first-order saddle point on the gas-phase protolysis pathway from MoOF₄ + H₂O₂ to MoO(OOH)F₃ + HF, singlet path by ωB97X-D3(BJ) → H-F distance (forming bond) 1.18 angstrom, MBO(H···F) for the bond being formed 0.45
the transition state of the gas-phase protolysis RhF6 + HCl → RhClF5 + HF, quartet path, step 2 of 2 by ωB97X-D3(BJ) → H–F separation for the bond created by the reaction 0.95 angstrom, MBO(H–F) for the bond formed during the reaction 0.90
protonolysis reaction IrF₆(g) + PH₃(g) → Ir(PH₂)F₅(g) + HF(g) by ωB97X-D3(BJ) → interatomic distance R(H-F) of the newly created bond in the second product 0.93 angstrom, MBO(H–F) for the new bond in the second product 0.97
pre-reaction complex of the gas-phase silylation RuF₅ + SiH₂Cl₂ → Ru(SiHCl₂)F₄ + HF, quartet by ωB97X-D3(BJ) → H–F separation for the bond created by the reaction 2.61 angstrom, MBO(H–F) for the bond formed during the reaction 0.00